DFT results

transition-state theory on optB88-vdW//r²SCAN+rVV10 predicts that the reaction [C4H11O3Si]H* + Ru(EtCp)2 → [C4H11O3Si]Ru(EtCp)* + EtCpH (Ru(EtCp)2 = bis(ethylcyclopentadienyl)ruthenium) at a full inhibitor layer of butyltrihydroxysilane (bound by Si(nBu)(OH)3 → SiC4H11O3* + ½ H2; 5.1 per nm²) on bare Ru(0001) (1.57 nm² cell, gas at 10 Pa) (remark: not checked against measurements; from a constrained structure, not a true saddle; the final products' energy is unknown; with estimated vibrations) has a log10(net TOF / s⁻¹) at 150 °C, without competing reactions of -49.2, a log10(net TOF / s⁻¹) at 250 °C, without competing reactions of -40.1 and a log10(net TOF / s⁻¹) at 350 °C, without competing reactions of -33.9. transition-state theory on rev-vdW-DF2//r²SCAN+rVV10 predicts that the reaction [C8H17S]* + HfCl4 → Cl* + [C8H17S]HfCl3 at a full inhibitor layer of 1-octanethiol (bound by OctSH → C8H17S* + ½ H2; 6.1 per nm²) on bare (110) face of tungsten (surface cell area 1.48 nm², p = 10 Pa) (remark: not checked against measurements; from a constrained structure, not a true saddle; the final products' energy is unknown; the top may be a constrained point on the way into the layer; with estimated vibrations) has a log10(net TOF / s⁻¹) at 150 °C, without competing reactions of -65.0, a log10(net TOF / s⁻¹) at 250 °C, without competing reactions of -52.8 and a log10(net TOF / s⁻¹) at 350 °C, without competing reactions of -44.4. transition-state theory on r²SCAN+rVV10 gives the reaction Y(MeCp)3 → Y(MeCp)2* + MeCp* (Y(MeCp)3 = tris(methylcyclopentadienyl)yttrium) at a full inhibitor layer of butanethiol (bound by BuSH → C4H9S* + ½ H2; 5.6 per nm²) on clean TiN(100) surface (surface cell area 1.78 nm², p = 10 Pa) (remark: not checked against measurements; a structure isn't fully relaxed; a surface atom is drawn up, over an unknown barrier; from a constrained structure, not a true saddle; its electronic state is in doubt; the reference layer relaxed to a lower form; with estimated vibrations) a log10(A / s⁻¹) for the reaction from the adsorbed state at 250 °C of 12.0 and a log10 of the rate constant from the adsorbed state in s⁻¹ at 250 °C of -66.2. HSE06-D3(BJ)//r²SCAN+rVV10 predicts that the reaction O-[C3H9Si]* + MoO2Cl2 → O-MoOCl2(O[C3H9Si])* at a full inhibitor layer of (dimethylamino)trimethylsilane (bound by SiMe3(NMe2) + H* → SiC3H9* + C2H7N; 3.1 per nm²), less one molecule per cell, on hydroxylated monoclinic HfO2(-111), with 2.3 terminal OH and 2.3 bridging OH per nm² (1.31 nm² cell) (remark: not checked against measurements; the reference layer relaxed to a lower form) has a ΔE, separated reactants → adsorbed products of -2.09 eV. rev-vdW-DF2//r²SCAN+rVV10 gives the reaction MoO2Cl2 → MoOCl2* + O* at a full inhibitor layer of aniline (bound by aniline → C6H6N* + ½ H2; 3.9 per nm²) on 0.50 ML O/Mo(110) in the (2×1) phase (3-fold hollow sites) (1.82 nm² supercell) (remark: not checked against measurements; the top may be a constrained point on the way into the layer) a TS energy relative to separated reactants of 0.68 eV and a ΔETS = ETS(with inhibitor) − ETS(without inhibitor), best site on each surface of 2.52 eV. transition-state theory on optB88-vdW//r²SCAN+rVV10 gives tricarbonyl(trimethylenemethane)ruthenium adsorbed on a full inhibitor layer of acetylacetone (enol) (bound by Hacac → C5H7O2* + ½ H2; 2.7 per nm²), less one molecule per cell, on bare (111) face of copper (1.48 nm² supercell) (remark: not checked against measurements; the inhibitors move aside, over an unknown barrier; with estimated vibrations) a 150 °C rate constant for desorption as the intact molecule, as log10(k/s⁻¹) of 11.1 and a 250 °C rate constant for desorption as the intact molecule, as log10(k/s⁻¹) of 12.5. r²SCAN+rVV10 gives the reaction OMe* + MoOCl4 → Cl* + MoOCl3(OMe) on α-cristobalite SiO2(101) with 4.9 OCH3 per nm² (1.63 nm² cell) a QTAIM charge of the reacting Si atom at the transition state of 3.30 e, a QTAIM charge of the reacting O atom at the transition state of -1.16 e, a QTAIM charge of the reacting Mo atom at the transition state of 2.47 e and a QTAIM charge of the reacting Cl atom at the transition state of -0.69 e. transition-state theory on r²SCAN+rVV10 gives the reaction O-H* + Ru(EtCp)2 → O-Ru(EtCp)* + EtCpH (Ru(EtCp)2 = bis(ethylcyclopentadienyl)ruthenium) at a full inhibitor layer of (dimethylamino)trimethylsilane (bound by SiMe3(NMe2) + H* → SiC3H9* + C2H7N; 2.7 per nm²), less one molecule per cell, on Mo native oxide, modeled as a-MoO3 with 4.1 OH/nm² (surface cell area 1.46 nm², p = 10 Pa) (remark: not checked against measurements; one patch of a glass that a learned potential made; with estimated vibrations) an Arrhenius activation energy for product desorption into the gas phase at 250 °C of 1.41 eV, a log10 of the prefactor of desorption of the gaseous product in s⁻¹ at 250 °C of 18.7 and a lg(k_des/s⁻¹) for gaseous product desorption, T = 250 °C of 5.1.